the reaction MoCp(CO)(NO)* → Mo(CO)(NO)* + (Cp)* on Mo(110) | rev-vdW-DF2 (remark: this method missed its lab check; a much lower path may exist; an earlier saddle may be higher; no saddle, and the path may rise further) | proposed-path barrier height above the adsorbed initial state 1.93 eV